First-principles data

[rev-vdW-DF2] OH-terminated α-Al₂O₃(0001) with 15.3 bridging OH nm⁻², band of the O-H stretch of OH bonded to two Al (the lower in wavenumber of 2 such; one mode per cell) at the reacting site after the step O-H* + O-HfCl3* → (O)2HfCl2* + HCl (earlier: HfCl4 binds at O-H and loses Cl as HCl), 1.4 nm² supercell (remark: such values missed their lab check in r2SCAN+rVV10; the product may have lower forms): harmonic frequency = 3650 cm-1
[r²SCAN] amorphous In-Ga-O with In:Ga = 1:2, Ga atom (bonded to 6 O; 3.81 Å from the defect) at interstitial H (charge +1; as a hydroxyl; nearest metals Ga at 2.5 Å, Ga at 2.5 Å, Ga at 2.7 Å, Ga at 3.3 Å and Ga at 3.5 Å) (remark: not checked against measurements; a learned potential made the glass; without the cell's charged background, about 0.2 eV higher per unit of positive charge; with the core hole its sign may differ): initial-state ΔBE(Ga 1s) vs. the Ga mean in the defect-free film = -0.33 eV, defect-induced initial-state shift in the Ga 1s binding energy of the same atom = 0.07 eV
[transition-state theory on optB88-vdW//r²SCAN+rVV10] Ru(0001)-(2×2)-O (0.25 ML, hcp sites), reaction MoOCl4 → MoOCl3* + Cl*, A = 1.01 nm², P = 10 Pa (remark: r2SCAN+rVV10 missed its lab check on sticking probabilities; an upper limit; no saddle was found): log10(r_net / s⁻¹) per site at 150 °C, competing reactions neglected = 4.2, log10(r_net / s⁻¹) per site at 250 °C, competing reactions neglected = 4.2, log10(r_net / s⁻¹) per site at 350 °C, competing reactions neglected = 4.1, log10(r_net / s⁻¹) per site at 450 °C, competing reactions neglected = 4.1
[r²SCAN ΔSCF on r²SCAN+rVV10 geometries] bare TiSi₂ (001) substrate (C54 phase), surface Ti atom (bonded to 8 Si, and to O of the adsorbate; level with the adsorbate-free surface's top heavy atom; one of 2 alike) beside intact adsorbed CF3COOH, areal coverage of 0.64 per square nanometer (remark: its lab check passed, but had no case like this; the thin slab distorts; the surface is metastable, as it has a lower form; its calibration, in a metal, may not carry over): Ti 2p3/2 core-electron binding energy (CEBE) from E_F on a scale anchored to one measured line = 453.92 eV
[r²SCAN+rVV10] polar orthorhombic (Pca21) HfO2 with Nd on 6.25% of the cation sites and compensating vacancies on 1.56% of the O sites, (001) film at -2% biaxial strain, one quasi-random Hf30Nd2O63 cell (remark: not checked against measurements): unit-cell dimension a = 5.153 Å, b-axis lattice constant = 4.940 Å, cell parameter c = 5.152 Å
[rev-vdW-DF2] otherwise H-terminated Si(110), band of the antisymmetric Si-H stretch of SiH3 bonded to Ge (one mode per cell) at the reacting site before the step SiH3* → SiH* + H2(g) (at two bonded surface atoms (Ge-SiH3 and Ge-H)), 1.3 nm² supercell: bond length averaged over the stretching bonds = 1.498 Å
[r²SCAN with semicore states] low-density a-InGaZnO₄ (ρ = 5.24 g/cm³), O atom (bonded to 1 In, 1 Ga and 1 Zn at 1.81 to 2.13 Å), defect-free quenched configuration #2 (remark: such values missed their lab check; a learned potential made the glass): ¹⁷O QCC (C_Q) = 6.06 MHz
[HSE06 on r²SCAN geometries] amorphous In-Ga-Zn oxide (In:Ga:Zn = 10:1:1), O atom (of a hydroxyl; neighbours In at 2.13 Å (which has 6 O), In at 2.25 Å (6 O), In at 2.34 Å (6 O); H at 1.008 Å; 1.01 Å from the defect) at interstitial H (charge +1; as a hydroxyl; nearest metals Zn at 2.2 Å, In at 2.6 Å, In at 2.7 Å, In at 2.8 Å and In at 2.9 Å) (remark: such values missed their lab check; a learned potential made the glass): ¹⁷O QCC (C_Q) = -3.96 MHz, electric field gradient asymmetry parameter = 0.70
[r²SCAN] Ge substituting for Cu at the Σ5 (210)[001] symmetric tilt grain boundary in fcc Cu, one Ge atom per 0.14 nm² of boundary, pulled along its normal at 0 K with the lateral lattice held, 30-site bicrystal 3.6 Å across at its narrowest with boundaries 12 Å apart (remark: not checked against measurements; usually a few % past an instability): ideal tensile strength (maximum normal stress) = 13.8 GPa
[LAK + Boltzmann transport with a constant mean free path] Zr₆CoAs₂ (space group P6̄2m, no. 189), r2SCAN-relaxed structure (remark: not checked against measurements): orbital contribution to the transverse MR ratio (3-axis avg., B·λ = 100 T·nm) = 1.0 %, orbital contribution to the transverse MR ratio (3-axis avg., B·λ = 1000 T·nm) = 36 %, orbital Δρ/ρ (B ∥ I, three-axis average, Bℓ = 100 T nm) = 0.58 %, orbital Δρ/ρ (B ∥ I, three-axis average, Bℓ = 1000 T nm) = 20 %
[r²SCAN] Cl segregated at the Σ9 (221)[11̄0] symmetric tilt grain boundary in bcc Mo, replacing Mo at the most compressed boundary site, coverage of one solute atom per 0.89 nm² (remark: this method missed its lab check): dopant or impurity segregation energy, bulk Mo substitutional site as zero (negative if trapped) = -2.37 eV
[RPBE//rev-vdW-DF2] an adlayer of atomic Cl on Ni-terminated δ-Ni2Si(100) (axes b < a < c), 1.05 nm² cell (remark: not checked against measurements; the surface itself rearranges): average formation energy per adsorbate with respect to Cl₂ gas, 9.6 adsorbates/nm² = -1.11 eV
[ωB97M-V//ωB97X-D3(BJ)] gaseous nBuSH, name: 1-butanethiol (remark: the ion is at best metastable): S(3p) character of the attached electron's orbital after anion fragmentation = 94 %, spatial extent (rms radius) of the excess-electron orbital in the fragmented anion = 1.6 Å
[ωB97M-V with measured sublimation enthalpies and rev-vdW-DF2's formation energy of the solid] net deposition reaction TaF₅ (g) + 13⁄2 Si₂H₆ (g) -> TaSi₂ (s) + 5⁄4 SiF₄ (g) + 39⁄4 SiH₄ (g) (remark: this method missed its lab check): reaction enthalpy at 298 K = -4.67 eV
[PBEsol ΔSCF on r²SCAN+rVV10 geometries] amorphous SiO2 with 4.1 Si-CH3 per nm², Zr atom (bonded to 4 Cl, and to 2 O of the surface) of intact adsorbed ZrCl4, coverage 0.69 per nm² (remark: its lab check passed, but had no case like this; one small patch, and a learned potential made the glass; its calibration, in a metal, may not carry over; at best metastable, as a reacted form is lower; less sure for a transition metal in a compound): E_B(Zr 3d5/2) (adsorbate-free surface E_vac = 0, calibrated to one experimental line) = 186.94 eV
[rev-vdW-DF2] Al in place of one Ru atom in the top plane of the Al/Ru-terminated RuAl(110) surface (remark: this method missed its lab check on pure metals): substitution energy of Al for Ru relative to bulk Al and bulk Ru = -0.99 eV, ΔE_seg (this site minus the equivalent site at 4.2 Å depth) = -1.29 eV
[r²SCAN] wurtzite-type AlN with magnesium substituted on 33.3% and tantalum on 16.7% of the cation sites, zero pressure, one Al₂₄Mg₁₆Ta₈N₄₈ SQS (remark: the same calculation in HSE06 missed its lab check): computed band gap (counting any defect levels) = 1.82 eV
[ωB97M-V//ωB97X-D3(BJ)] gas-phase dissociative ionization e⁻ + IrCp(cod) → Ir(cod) + Cp⁺ + 2 e⁻, cod: 1,5-cyclooctadiene (remark: not checked against measurements): thermochemical threshold at 0 K = 13.38 eV
[HISS] an O vacancy near the interface of amorphous HfO2 on amorphous Al2O3, 1.9 Å into the amorphous Al2O3 from interface 2, at a site bonded to 3 Al + 1 Hf, Fermi level at the VBM of amorphous HfO2, against O2 molecules (remark: one site in one model; a nearby site is lower; a lower state of another sort isn't counted; not converged with the cell's size; a lower structure may be missing; not checked against measurements): E^f (q = +2) = -2.24 eV
[r²SCAN ΔSCF on r²SCAN+rVV10 geometries] clean NiSi(010) (Pnma setting, b the shortest axis), C atom (bonded to O and 2 C, and to Si of the surface) of intact adsorbed hexafluoroacetylacetone (enol), areal coverage of 0.89 per square nanometer (remark: not checked against measurements; the thin slab distorts; the surface is metastable, as it has a lower form): core-level C 1s binding-energy shift (relative to C bonded to O and 2 C in gaseous Hhfac, 1.31, 1.36 and 1.52 Å from its heavy neighbours, after adding the adsorbate-free surface's work function) = -3.08 eV, initial-state part of the C 1s shift (relative to C bonded to O and 2 C in gaseous Hhfac, 1.31, 1.36 and 1.52 Å from its heavy neighbours, after adding the adsorbate-free surface's work function) = -0.37 eV, final-state (screening) part of the C 1s shift (relative to C bonded to O and 2 C in gaseous Hhfac, 1.31, 1.36 and 1.52 Å from its heavy neighbours, after adding the adsorbate-free surface's work function) = -2.71 eV
[LAK on r²SCAN geometries] amorphous mixed oxide of indium, gallium and zinc in the atomic proportions 1:2:1, In atom (bonded to 5 O; 3.73 Å from the defect) at an O vacancy (charge 0; the missing O was bonded to 1 Ga and 3 Zn; nearest metals Zn at 1.5 Å, Zn at 1.6 Å, Zn at 1.6 Å, Ga at 2.7 Å and In at 3.5 Å) (remark: such values missed their lab check, which had only other elements; a learned potential made the glass): indium-115 quadrupolar coupling C_Q = -117 MHz
[rev-vdW-DF2] SiI₃N(CH₃)₂* on Si-terminated NbSi₂(101̄2) (remark: this method missed its lab check): adsorption energy E_ads (negative = bound) = -1.09 eV, formation energy relative to CH₄(g), NH₃(g), SiH₄(g), HI(g) and H₂(g) = -1.75 eV
[HSE06 ΔSCF on r²SCAN geometries] amorphous mixed oxide of indium, gallium and zinc in the atomic proportions 2:1:1, Zn atom (neighbours O at 1.96, 1.97, 2.01 and 2.05 Å; nearest metal Ga at 2.91 Å; 2.12 Å from the defect) at an O vacancy (charge +2; the missing O was bonded to 2 In and 2 Zn; nearest metals Zn at 1.8 Å, Zn at 2.1 Å, In at 2.3 Å, In at 2.7 Å and Ga at 3.3 Å) (remark: not checked against measurements; a learned potential made the glass; includes a lasting rearrangement of the glass; without the cell's charged background, about 0.2 eV higher per unit of positive charge): Zn 2p XPS binding energy shift vs. the mean over Zn atoms in the defect-free film = 0.23 eV
[optB88-vdW//rev-vdW-DF2] *Ti(NH₂)Cl₂ → *Ti(NH)Cl₂ + *H on the N/Ti-terminated TiN(100) facet (remark: the same calculation in rev-vdW-DF2 missed its lab check): activation barrier relative to the adsorbed reactant = 1.01 eV
[HSE] HfO2 (space group Pca21), F on O's site, on the O site with 3 Hf neighbours at a mean 2.10 Å, net spin 0 μB at charge +1 and 1 μB at charge 0 (remark: one charge is never the lowest (negative U); the host itself traps this carrier about as well): ε(0/+) − E_v = 5.65 eV, E_c − ε(0/+) = 0.44 eV
[ωB97M(2) with measured sublimation enthalpies and rev-vdW-DF2's formation energy of the solid] reaction TiBr4(g) + 13 AlH(CH3)2(g) → Al3Ti(s) + 6 Al(CH3)3(g) + 4 Al(CH3)2Br(g) + 13/2 H2(g) (remark: the same calculation in ωB97M-V missed its lab check): reaction enthalpy at 298 K = -7.51 eV
[binary-encounter-Bethe (BEB) theory on Hartree-Fock orbitals with an ωB97M-V threshold] gaseous Nb(SH)2, name: bis(sulfanyl)niobium (remark: not checked against measurements; Hartree-Fock's electronic state may differ from DFT's): total EI cross section (8 eV) = 0.0478 Å², total EI cross section (10 eV) = 0.385 Å², total EI cross section (12 eV) = 1.50 Å², total EI cross section (15 eV) = 3.72 Å², total EI cross section (20 eV) = 7.07 Å², total EI cross section (30 eV) = 10.8 Å²
[r²SCAN+rVV10//rev-vdW-DF2] surface reaction HfCl₂(ads) + H(ads) → HfCl(ads) + HCl(ads) on Si-terminated HfSi(210) (lattice parameters b < c < a) (remark: the same calculation in rev-vdW-DF2 missed its lab check; freeing the products takes more than this barrier; the saddle is mainly another motion than the bond's breaking; a reactant or product has no intact minimum): E_a relative to separately adsorbed reactants = 2.96 eV
[rev-vdW-DF2] H transfer from CH₃CH₂OH* to hfac* to form Hhfac* and CH₃CH₂O* on the Ir(111) surface, Hhfac: hexafluoroacetylacetone (enol), hfac: hexafluoroacetylacetonate: O-H bond length in the transition state (breaking bond) = 1.53 Å, d(O–H) at the transition state for the incipient bond = 1.07 Å, TS imaginary mode frequency with a frozen slab (absolute value) = 145 cm-1, q_Bader(ads) at the TS = -1.06 e, ZPE(TS) − ZPE(reactant state) = -0.06 eV
[HSE06-D3//r²SCAN+rVV10] atomic O on the mono-H Ge(100) 2×1 dimer surface, surface concentration 0.78E14 cm-2 (remark: not checked against measurements; at best metastable, as a reacted form is lower in r2SCAN+rVV10; a bond of the surface opens): adsorption energy (negative if bound) = -5.09 eV, adsorption energy E_ads, with ½ E(O₂) as the adsorbate reference = -2.37 eV
[LAK ΔSCF on r²SCAN geometries] amorphous mixed oxide of indium, gallium and zinc in the atomic proportions 3:1:2, In atom (with a share of the trapped electrons; neighbours O at 2.13, 2.17 and 2.30 Å; nearest metal Ga at 2.59 Å; 5.25 Å from the defect) at an O vacancy holding one H (charge -1; as H on metal; the missing O was bonded to 2 In and 1 Ga; nearest metals In at 2.0 Å, In at 2.3 Å, Ga at 2.4 Å, Ga at 3.0 Å and Zn at 3.5 Å) (remark: not checked against measurements; a learned potential made the glass; metals trap two of the electrons, and in HSE06 such forms are almost never as stable as charge +1; without the cell's charged background, about 0.2 eV higher per unit of positive charge): In 3d XPS binding energy shift vs. the mean over In atoms in the defect-free film = -0.07 eV
[r²SCAN+rVV10] hydroxylated MgO(111), with 13.1 bridging OH per nm², band of the O-H stretch of OH bonded to three Mg (6 modes per cell) at the reacting site before the step O-H* + MoO2Cl2 → O-MoO2Cl* + HCl, 0.9 nm² supercell (remark: not checked against measurements): surface-normal component of the infrared intensity per cell = 14 km/mol